First-principles data

amorphous InGaZnO4 (cooled at 270 K/ps), Ga atom (neighbours O at 1.83, 1.86, 1.88 and 1.95 Å; nearest metal Ga at 2.96 Å; 2.15 Å from the defect) at an O vacancy (charge +2; the missing O was bonded to 1 In, 2 Ga and 1 Zn; nearest metals Ga at 2.1 Å, In at 2.2 Å, Ga at 2.3 Å, Zn at 2.4 Å and Ga at 3.6 Å) / HSE06 on r²SCAN geometries (remark: such values missed their lab check; a learned potential made the glass) / quadrupole coupling C_Q of ⁷¹Ga: 49.1 MHz / field-gradient asymmetry η: 0.29